DFT results

r2SCAN run on interstitial Co in amorphous Ge2As3Se5, charge state +3, E_F at midgap, averaged over the lowest-energy site of each cell (remark: not checked against measurements; a learned potential made the glass; the guest binds to a flaw of the glass in some cells; charge or spin leaves the guest in some cells) finished: E_sol vs. bulk Co = 2.01 eV, incorporation energy relative to an isolated Co atom = -2.61 eV
r2SCAN run on interstitial Ti in amorphous HfO2, charge state +1, E_F at midgap, averaged over the lowest-energy site of each cell (remark: not checked against measurements; a learned potential made the glass; an electronic state is unsure; the glass settled further in some cells; charge or spin leaves the guest in some cells) finished: E_sol vs. bulk Ti = -0.91 eV, incorporation energy relative to an isolated Ti atom = -5.55 eV
r2SCAN+rVV10 on rescaled r2SCAN geometries run on WC (P-6m2), interstitial S, most stable site, S taken from H2S with release of H2 (remark: not checked against measurements) finished: solution energy E_sol excluding zero-point energy = 6.00 eV, zero-point-corrected dissolution energy (zero-point term from r²SCAN) = 5.95 eV
RPBE on r2SCAN geometries run on molybdenum monocarbide (MoC) (P-6m2), Sn_C center (remark: not checked against measurements) finished: defect formation energy of dissolved Sn, carbon chemical potential from diamond, Sn from its bulk = 8.15 eV
r2SCAN+rVV10 on rescaled r2SCAN geometries run on niobium disilicide (NbSi2) (P6222), one H atom captured by the Nb monovacancy, H coordinated by 2 Si and 1 Nb, vacancy formation energy included, H referenced to H2 gas and removed Nb to elemental Nb (remark: not checked against measurements) finished: solution energy E_sol excluding zero-point energy = 4.31 eV, zero-point-corrected dissolution energy (zero-point term from r²SCAN) = 4.35 eV
PBEsol on r2SCAN geometries run on TiSi (Pnma), Ge on Ti's site, rich limits set by the pure elements or spontaneous vacancies, ignoring other compounds (remark: not checked against measurements) finished: Ge impurity formation energy in the Ti-rich limit, referenced to bulk Ge = 4.03 eV, Ge impurity formation energy in the Si-rich limit, referenced to bulk Ge = 2.32 eV
optB86b-vdW on r2SCAN geometries run on copper dialuminide (CuAl2) (I4/mcm), Ca_Cu center (remark: not checked against measurements) finished: heat of solution of calcium (references: bulk Ca and bulk Cu) = 2.62 eV
RPBE on rescaled r2SCAN geometries run on niobium trialuminide (NbAl3) (I4/mmm), one P atom captured by the Nb monovacancy, P neighboring 8 Al, incl. Nb vacancy formation, μ_P from P2(g), μ_Nb from pure Nb (remark: not checked against measurements) finished: solution energy E_sol excluding zero-point energy = 1.99 eV, zero-point-corrected dissolution energy (zero-point term from r²SCAN) = 2.02 eV
PBEsol on r2SCAN geometries run on titanium silicon carbide (Ti3SiC2) (P63/mmc), Ag_i center (remark: not checked against measurements) finished: E_sol(Ag) vs. bulk Ag = 2.15 eV
RPBE on r2SCAN geometries run on titanium disilicide (TiSi2) (Fddd), Y_Si center (remark: not checked against measurements) finished: heat of solution of yttrium (references: bulk Y and bulk Si) = 2.26 eV
HSE06 on r2SCAN geometries run on interstitial Ru in amorphous Ge2As3Se5, charge state 0, averaged over the lowest-energy site in each cell (remark: not checked against measurements; a learned potential made the glass; the guest binds to a flaw of the glass in some cells; the glass settled further in some cells) finished: incorporation energy relative to an isolated Ru atom = -5.70 eV
PBEsol on r2SCAN geometries run on IrAl (Pm-3m), Sb on Al's site (remark: not checked against measurements; may not be converged with the cell's size) finished: heat of solution of antimony (references: bulk Sb and bulk Al) = 4.44 eV
r2SCAN+rVV10 on r2SCAN geometries run on interstitial Sn in amorphous Zr2Al2O7, charge state 0, averaged over the lowest-energy site in each cell (remark: not checked against measurements; a learned potential made the glass; charge or spin leaves the guest in some cells) finished: E_sol vs. bulk Sn = 2.83 eV, incorporation energy relative to an isolated Sn atom = -0.56 eV
PBEsol on r2SCAN geometries run on dimolybdenum carbide (Mo2C) (Pbcn), Cr_Mo center (remark: not checked against measurements) finished: heat of solution of chromium (references: bulk Cr and bulk Mo) = 0.37 eV
r2SCAN run on Ru2Al3 (I4/mmm), one Br atom captured by the Al monovacancy, energetically preferred Al site, Br adjacent to 5 Ru and 5 Al, includes forming the vacancy, Br2 gas as the bromine source, removed atom going to pure aluminum (remark: not checked against measurements) finished: solution energy E_sol excluding zero-point energy = 3.52 eV, dissolution energy including zero-point vibrational energy = 3.55 eV
DD-PBE0 on r2SCAN geometries run on interstitial W in amorphous Zr2Al2O7, charge state +2, E_F at midgap, averaged over the lowest-energy site of each cell (remark: not checked against measurements; a learned potential made the glass) finished: incorporation energy relative to an isolated W atom = -5.45 eV
r2SCAN run on IrO2 (P42/mnm), Si on Ir's site, rich limits set by the pure elements or spontaneous vacancies, ignoring other compounds (remark: not checked against measurements) finished: Si impurity formation energy in the Ir-rich limit, referenced to bulk Si = -4.65 eV, Si impurity formation energy in the O-rich limit, referenced to bulk Si = -7.51 eV
RPBE on r2SCAN geometries run on iridium monosilicide (IrSi) (Pnma), Pd_Ir center, Δμ_i ≤ 0 and vacancy E_f ≥ 0 as the only bounds on the rich limits, no limits from other compounds (remark: not checked against measurements) finished: Pd impurity formation energy in the Ir-rich limit, referenced to bulk Pd = -0.07 eV, Pd impurity formation energy in the Si-rich limit, referenced to bulk Pd = -1.40 eV
optB86b-vdW on r2SCAN geometries run on tantalum (Ta) (Im-3m), Be_i center (remark: not checked against measurements) finished: E_sol(Be) vs. bulk Be = 2.61 eV
PBEsol on rescaled r2SCAN geometries run on RhAl (Pm-3m), S trapped at a vacancy of Al, S next to 8 Rh and 5 Al, including the vacancy's formation, S taken from S2 gas, removed Al referred to the pure element (remark: not checked against measurements) finished: solution energy E_sol excluding zero-point energy = 2.87 eV, zero-point-corrected dissolution energy (zero-point term from r²SCAN) = 2.89 eV
HSE06 on r2SCAN geometries run on interstitial Co in amorphous La2O3, charge state 0, averaged over the lowest-energy site in each cell (remark: not checked against measurements; a learned potential made the glass; charge or spin leaves the guest in some cells; the glass settled further in some cells; this method may prefer other sites) finished: incorporation energy relative to an isolated Co atom = -2.36 eV
PBEsol on rescaled r2SCAN geometries run on V2AlC (P63/mmc), interstitial N, most stable site, N next to 3 Al and 2 V, N taken from NH3 with release of H2 (remark: not checked against measurements) finished: solution energy E_sol excluding zero-point energy = 0.41 eV, zero-point-corrected dissolution energy (zero-point term from r²SCAN) = 0.01 eV
PBEsol on rescaled r2SCAN geometries run on WSi2 (I4/mmm), H trapped at a vacancy of Si, H next to 1 W and 4 Si, including the vacancy's formation, H taken from H2 gas, removed Si referred to the pure element (remark: not checked against measurements; vacancy energies converge slowly with the cell's size in this crystal) finished: solution energy E_sol excluding zero-point energy = 1.80 eV, zero-point-corrected dissolution energy (zero-point term from r²SCAN) = 1.82 eV
optB86b-vdW on r2SCAN geometries run on tantalum nitride (TaN) (P-62m), Ru_N center, Δμ_i ≤ 0 and vacancy E_f ≥ 0 as the only bounds on the rich limits, no limits from other compounds (remark: not checked against measurements; may not be converged with the cell's size) finished: Ru impurity formation energy in the Ta-rich limit, referenced to bulk Ru = 5.15 eV, Ru impurity formation energy in the N-rich limit, referenced to bulk Ru = 7.83 eV